Computed values

rVV10 gives Co3CuSe4S4 (C2/m) (remark: without LO-TO splitting) a top zone-centre optical mode of 337 1/cm.
PET-OMat-S (machine-learned potential) gives Ba2LuInAu2Te6 (C2/m) a G_Hill of 14.29 GPa, a Young's modulus E in the Hill approximation of 36.65 GPa, a Poisson's ratio (Voigt–Reuss–Hill average) of 0.282, a longitudinal sound speed in the polycrystalline material of 2.524 km/s, a polycrystalline transverse sound velocity of 1.391 km/s and a Debye temperature derived from elastic moduli of 144.9 K.